DFT (PBEsol) gives Al<sub>2</sub>In<sub>3</sub>P<sub>4</sub>As in R3m, #160 (remark: without LO-TO splitting) a maximum zone-center phonon frequency (no LO-TO splitting) of 437 cm-1. PET-OMAD-S (machine-learned potential) gives strontium gold palladium silicide (SrAuPdSi<sub>2</sub>) in I-4m2, #119 (remark: without LO-TO splitting) a maximum zone-center phonon frequency (no LO-TO splitting) of 346 cm-1. SevenNet-0 (machine-learned potential) gives BaPbBiTaO6 in Cm (remark: without LO-TO splitting) a maximum zone-center phonon frequency (no LO-TO splitting) of 742 cm-1. HSE06 hybrid DFT predicts that InYAgNaI<sub>6</sub> in R3, #146 (-1% biaxial strain in the (0001) plane) (remark: without LO-TO splitting) has a maximum zone-center phonon frequency (no LO-TO splitting) of 160 cm-1.